First-principles data

r2SCAN run on Sr3Ca2YAlSn5O18 [P21/m], (011) surface finished: IP = 4.78 eV
r2SCAN+rVV10 run on orthorhombic RbNaAl2Bi2Sb6 [Pmn21] finished: enthalpy of formation = -0.26 eV per atom
r2SCAN+rVV10 run on ScHfTiB6 [P-6m2] finished: G = 247 GPa, Young's modulus (Y) = 551 GPa
r2SCAN run on tetragonal ScTi4C4O [P42/m] finished: theoretical band-gap energy = 0.00 eV
r2SCAN+rVV10 run on trigonal BeGaAsTe [P3m1] finished: volume per atom = 22.5 Å^3/atom
r2SCAN run on tetragonal Mg4HgCd3 [I4/mmm] finished: net spin moment = 0.00 μB/atom
Boltzmann equation in PET-MAD, on a structure that the potential relaxed and DFT didn't run on rhombohedral Mg4TiW2O12 [R-3], temperature: 300 finished: average κL at 300 K (MLIP, BTE) = 3.17 W/m-K, lattice thermal conductivity along the most conductive direction at 300 K from the Boltzmann transport equation with a machine-learned potential = 3.23 W/m-K, lattice contribution to the thermal conductivity at 300 K, minimized over direction (Boltzmann equation, ML interatomic potential) = 3.05 W/m-K, ratio of κL along the most conductive direction to that along the least conductive at 300 K (Boltzmann transport, ML interatomic potential) = 1.06, mean lattice contribution to the thermal conductivity at 300 K with all elements monoisotopic (Boltzmann equation, machine-learnt potential) = 3.18 W/m-K, avg. phonon linewidth/frequency (300 K, BTE, ML potential) = 4.40 %
r2SCAN run on C14 Laves phase ScTc2 [P63/mmc] finished: enthalpy of formation = -0.33 eV per atom